First-principles data

monoclinic ZrO2 (P21/c), interstitial N, charge 0, spin 1/2, about C1 symmetry, nucleus: Zr with 7 O at 2.10 to 2.32 Å and 1 N at 2.20 Å, 2.2 Å from the atom with the most spin by PBEsol on HSE06 geometries (remark: this charge is never the stable one) => quadrupole interaction constant eQV_zz/h for zirconium-91 16.4 MHz, spin density integrated over the atom's Voronoi cell 0.001 electrons